Formula  Space group  System  Method  Remark  Result
RuCl₂ on Al-terminated RuAl(100)  -  -  optB88-vdW//rev-vdW-DF2  the same calculation in rev-vdW-DF2 missed its lab check  ΔEf (vs. Ru(s), HCl(g), H₂(g)) -2.11 eV
Si  -  substitutional aluminum atom, under the most favourable growth conditions for the dopant, Δμ_Al = 0 eV and Δμ_Si = 0 eV relative to the elemental phases  r2SCAN with HSE06 band edges  not checked against measurements  E_form at the VBM (q = 0) 1.29 eV; E_form at the VBM (q = -1) 1.43 eV; ΔHf (EF = E_VBM + Eg/2) 0.86 eV
amorphous Al₂O₃ surface bearing 7.2 OH groups per nm²  -  benzaldehyde adsorbed, A = 1.11 nm² per cell  optB88-vdW//r2SCAN+rVV10  not checked against measurements; one patch of a glass that a learned potential made; the slab has a lower form  ΔE_ads for the molecularly adsorbed state (negative = stable) -1.30 eV
gas-phase reaction TaBr5 + SiH4 → TaHBr4 + SiH3Br  -  -  transition-state theory on ωB97M(2)//PBE0-D3(BJ)  not checked against measurements  log10(k′/s⁻¹), with k′ the pseudo-first-order rate constant at 100 Pa co-reactant and 200 °C -5.2; log10(k′/s⁻¹), with k′ the pseudo-first-order rate constant at 100 Pa co-reactant and 300 °C -3.8; log10(k′/s⁻¹), with k′ the pseudo-first-order rate constant at 100 Pa co-reactant and 400 °C -2.8
gas-phase dissociative electron attachment e⁻ + nPrCHO → CH3CH2CHCHO + H⁻  -  parent molecule: butanal  CCSD(T)//ωB97X-D3(BJ)  not checked against measurements  0 K thermochemical threshold energy 3.13 eV
Ta substituting for Ni at the Σ5 (310)[001] symmetric tilt grain boundary in CsCl-type NiAl  -  1.29 solute atoms per nm²  RPBE  not checked against measurements  minimum E_seg with respect to an equivalent bulk NiAl site (negative if bound) -1.83 eV
hydroxylated m-ZrO₂(1̄11), bridging OH coverage 4.5 nm⁻²  -  reaction O-H* + HfCpCl3 → O-Hf(C5H5)Cl2* + HCl (HfCpCl3 = trichloro(cyclopentadienyl)hafnium), A = 1.33 nm² per cell  HSE06-D3(BJ)//r2SCAN+rVV10  r2SCAN+rVV10 missed its lab check on barriers; a higher saddle may lie on the way; an unconfirmed saddle  TS energy relative to separated reactants -1.68 eV
amorphous InGaZnO4 (cooled at 270 K/ps)  -  Zn atom (bonded to 4 O; 3.56 Å from the defect) at an O vacancy (charge +2; the missing O was bonded to 1 In, 1 Ga and 1 Zn; nearest metals In at 2.6 Å, Zn at 2.7 Å, Zn at 2.8 Å, Ga at 2.9 Å and In at 3.1 Å)  DFT-r2SCAN  such values missed their lab check; a learned potential made the glass; includes a lasting rearrangement of the glass  QCC C_Q for Zn-67 -19.7 MHz; quadrupole asymmetry parameter η 0.72
a-InGaZnO (In:Ga:Zn = 1:2:1)  -  O atom (bonded to 1 In and 2 Ga; 2.51 Å from the defect) at an O vacancy holding one H (charge +1; as H on metal; the missing O was bonded to 1 In, 1 Ga and 1 Zn; nearest metals Ga at 1.8 Å, In at 2.1 Å, Zn at 2.5 Å, Ga at 2.8 Å and Zn at 3.4 Å)  DFT-r2SCAN  such values missed their lab check; a learned potential made the glass  C_Q(¹⁷O) 4.48 MHz; quadrupole asymmetry parameter η 0.71
cristobalite-like GeSe₂  No. 122  chlorine on the selenium site  DD-RSH-CAM  a charge may not be stable; this method missed its lab check  charge-state transition level (+/0) referenced to the VBM 1.60 eV; charge-state transition level (+/0) under the CBM 1.27 eV; charge-state transition level (0/-) referenced to the VBM 1.61 eV; charge-state transition level (0/-) under the CBM 1.26 eV
bare Mo(110) slab  -  reaction MoO2Cl2 → MoOCl2* + O* at a full inhibitor layer of acetylacetone (enol) (bound by Hacac → C5H7O2* + ½ H2; 3.3 per nm²), in-plane cell area 1.54 nm², pressure of the gas 10 Pa  transition-state theory on rev-vdW-DF2//r2SCAN+rVV10  not checked against measurements; from a constrained structure, not a true saddle; the adsorbed precursor is ionized, so this holds only at about one per cell; the inhibitors move aside, over an unknown barrier; the top may be a constrained point on the way into the layer; with estimated vibrations  Arrhenius activation energy for reaction from the adsorbed state (400 °C) 0.79 eV; log10 of the rate constant from the adsorbed state in s⁻¹ at 400 °C 5.9; log10 of the gross forward rate per site in s⁻¹ at 400 °C, not corrected for the reverse reaction -2.5
gas-phase ion-pair formation e⁻ + GaMe2(NSi2H6) → GaMe(NSi2H6)⁺ + CH3⁻ + e⁻  -  -  CCSD(T)//ωB97X-D3(BJ)  not checked against measurements  0 K thermochemical threshold energy 9.48 eV
α-cristobalite SiO₂(101) surface with 4.9 single silanol groups per nm²  -  C atom (in a molecule with no bond to the surface; bonded to N and 2 C; C-N 1.36 Å, C-C 1.40 to 1.41 Å) of intact adsorbed benzotriazole, at a coverage of 0.61/nm²  PBEsol ΔSCF on r2SCAN+rVV10 geometries  not checked against measurements  core-level C 1s binding-energy shift (relative to C bonded to N and 2 C in gaseous benzotriazole, 1.36, 1.39 and 1.41 Å from its heavy neighbours) -0.06 eV
CH₃I on the mixed nickel/silicon-terminated NiSi (111) surface  -  -  rev-vdW-DF2  this method missed its lab check on binding energies  harmonic Gibbs free energy of adsorption at 10 Pa and 200 °C 0.48 eV; harmonic Gibbs free energy of adsorption at 10 Pa and 300 °C 0.70 eV; harmonic Gibbs free energy of adsorption at 10 Pa and 400 °C 0.91 eV
reactant complex of the gas-phase abstraction MoHCp(CO)3 + H → MoCp(CO)3 + H2  -  total electron spin 1/2  ωB97M-V//ωB97X-D3(BJ)  not checked against measurements  ΔH(298 K) relative to separated reactants 0.7 kJ/mol
tetragonal (P42/nmc) HfO2 with Al on 6.25% of the cation sites and compensating vacancies on 1.56% of the O sites  -  clamped to the polar phase's (111) plane at 0% biaxial strain, in its own lowest orientation, one quasi-random Hf30Al2O63 cell  HSE06 on r2SCAN+rVV10 geometries  the same calculation in r2SCAN+rVV10 missed its lab check; the tetragonal cell is distorted, and is tetragonal only on average  relative energy (polar Pca2_1 film = 0) 15.4 meV per formula unit